Computed values

Task: estimate the rev-vdW-DF2 result for C₆H₆* → cyclo[CCHCHCHCHCH]* + H* on the W(110) surface (remark: not checked against measurements).
Answer: ΔE_rxn (species adsorbed separately) -0.04 eV

Task: estimate the rev-vdW-DF2//r²SCAN+rVV10 result for the reaction O-H* + Si2H6 → O-SiH2(SiH3)* + H2 on amorphous Al₂O₃ with 7.2 OH/nm² (slab cell with a surface area of 1.11 nm²) (remark: not checked against measurements; includes a surface proton's move; one patch of a glass that a learned potential made; the slab has a lower form).
Answer: final-state energy with products adsorbed, relative to reactants at infinite separation -0.45 eV, reaction energy between isolated reactants and isolated products -0.38 eV, reaction energy between isolated reactants and isolated products, surface annealed -1.08 eV and energy required to desorb the gaseous product 0.08 eV

Q: What does ωB97M-V//r²SCAN+rVV10 give for the reaction Hf(OiPr)4 → Hf(OiPr)3* + OiPr* (Hf(OiPr)4 = tetraisopropoxohafnium) on amorphous Ta₂O₅ with 4.7 OH/nm² (slab cell with a surface area of 1.27 nm²) (remark: not checked against measurements; one patch of a glass that a learned potential made; the slab has a lower form)?
A: The final-state energy with products adsorbed, relative to reactants at infinite separation is -3.28 eV.

Q: What does RPBE//rev-vdW-DF2 give for the reaction CuO(hfac)* → CuO* + hfac* on Cu(111) (hfac: hexafluoroacetylacetonate) (remark: this method puts whole depositions too far uphill)?
A: The ΔE_rxn (species adsorbed separately) is 1.13 eV.

Task: estimate the rev-vdW-DF2 result for the reaction Al(CH3)ClF* → AlClF* + CH3* on Al-terminated Al3Ta(110) (remark: this method puts whole depositions too far uphill).
Answer: ΔE_rxn (species adsorbed separately) 0.73 eV

Q: What does optB88-vdW//rev-vdW-DF2 give for PFO(a) → PO(a) + F(a) on the Rh(211) facet (remark: not checked against measurements)?
A: The ΔE_rxn (species adsorbed separately) is -0.31 eV.

Q: What does HSE06-D3(BJ)//r²SCAN+rVV10 give for the reaction HfCl4 → HfCl3* + Cl* at a full inhibitor layer of (dimethylamino)trimethylsilane (bound by SiMe3(NMe2) + H* → SiC3H9* + C2H7N; 3.4 per nm²), less one molecule per cell, on amorphous InGaZnO4 with 6.9 OH per nm² (1.16 nm² cell) (remark: not checked against measurements; one patch of a glass that a learned potential made; the slab has a lower form)?
A: The final-state energy with products adsorbed, relative to reactants at infinite separation is -2.16 eV.

Q: What does HSE06-D3(BJ)//r²SCAN+rVV10 give for the reaction O-H* + Hf(MeCp)2Me(OMe) → O-Hf(MeCp)2Me* + MeOH (Hf(MeCp)2Me(OMe) = methoxo(methyl)bis(methylcyclopentadienyl)hafnium) on SiOCH model surface of methylated a-SiO₂ (2.8 Si-CH₃/nm², 1.4 OH/nm²) (slab cell with a surface area of 1.45 nm²) (remark: not checked against measurements; one patch of a glass that a learned potential made; the slab may have a lower form)?
A: The final-state energy with products adsorbed, relative to reactants at infinite separation is -0.83 eV, the reaction energy between isolated reactants and isolated products is -0.72 eV, the reaction energy between isolated reactants and isolated products, surface annealed is -1.05 eV and the energy required to desorb the gaseous product is 0.11 eV.

Q: What does optB88-vdW//rev-vdW-DF2 give for CHCHCCH(a) → CHCHCC(a) + H(a) on the Ru(10-15) facet (remark: not checked against measurements)?
A: The ΔE_rxn (species adsorbed separately) is -0.26 eV.

Q: What does RPBE//rev-vdW-DF2 give for CH₂C(C)O(a) → CHC(C)O(a) + H(a) on the Mo(110) facet (remark: not checked against measurements)?
A: The ΔE_rxn (species adsorbed separately) is 0.22 eV.

Q: What does optB88-vdW//rev-vdW-DF2 give for AlH₃I(ads) → AlH₃(ads) + I(ads) on Al-terminated γ-TiAl(110) (remark: this method puts whole depositions too far uphill; a bond is so stretched that an adsorbate may be little more than its pieces)?
A: The ΔE_rxn (species adsorbed separately) is 0.50 eV.

Q: What does RPBE//r²SCAN+rVV10 give for the reaction H* + H* → H2(g) (recombinative desorption) at the two atoms of one dimer (Ge-H and Ge-H) on otherwise clean Si(001)-2×1, with its top two layers of Ge (lateral cell area of 2.36 nm²) (remark: not checked against measurements; other bonds change too; the surface rearranged as it relaxed)?
A: The overall reaction energy, products separated is 0.66 eV, the reaction energy ΔE before by-product desorption, products adsorbed is 0.70 eV and the energy of desorption of the gaseous product is -0.04 eV.

Task: estimate the rev-vdW-DF2//r²SCAN+rVV10 result for the reaction Ru(C6H6)(chd) → Ru(chd)* + C6H6* (Ru(C6H6)(chd) = (benzene)(1,3-cyclohexadiene)ruthenium) at a full inhibitor layer of acetic acid (bound by AcOH → C2H3O2* + ½ H2; 5.6 per nm²), less one molecule per cell, on pristine TiN(100) (slab cell with a surface area of 1.78 nm²) (remark: not checked against measurements; its electronic state is in doubt).
Answer: final-state energy with products adsorbed, relative to reactants at infinite separation -0.67 eV

Task: estimate the optB88-vdW//rev-vdW-DF2 result for CCH₂CH₂CHCCH₂CHC(a) → CCH₂CH₂CCCH₂CHC(a) + H(a) on the Ir(211) facet (remark: not checked against measurements).
Answer: ΔE_rxn (species adsorbed separately) -0.57 eV

Q: What does optB88-vdW//rev-vdW-DF2 give for decomposition of adsorbed CCO to adsorbed CO and adsorbed atomic carbon on the Co(0001) surface (remark: not checked against measurements)?
A: The ΔE_rxn (species adsorbed separately) is -0.12 eV.

Task: estimate the rev-vdW-DF2 result for Al(C₂H₅)₂* + RhF₆* → Al(C₂H₅)₂F* + RhF₅* on RhAl(110) (Al/Rh termination) (remark: this method puts whole depositions too far uphill).
Answer: ΔE_rxn (species adsorbed separately) -4.13 eV